Simulation summary

Compound  Space group  System  Theory  Result
CdGaSbSe  R3m  interstitial H, in the growth that favours it most  r2SCAN+rVV10 with HSE06 band edges  formation energy with Fermi level at valence band top (charge +1) 1.25 eV; formation energy with Fermi level at valence band top (charge -1) 2.77 eV
cubic Laves phase ZrIr2(110) slab  -  terminated by ZrIr over Ir  r²SCAN  work function 3.63 eV